a shorted capacitor of polar (Pca21) ZrO2 (001) between Ti-ended TiN(111) electrodes, 8 cation planes thick, rock-salt TiN strained to fit the film, abrupt single-domain model, polarization counted from cubic fluorite, with 1 O removed for each outermost cation at its top interface, polarized toward the top interface, at the interface that the polarization points away from | r²SCAN+rVV10 (remark: not checked against measurements; the film became distorted at an interface) | distance from the film's outermost cations to the electrode's first plane: 2.77 Å | buckling of the electrode's first plane: 0.17 Å | Bader charge of the nearer half of the electrode: 5.96 e/nm² | mean Bader charge of the film's outermost O: -1.41 e | greatest height of the film's O beyond its outermost cations: 1.62 Å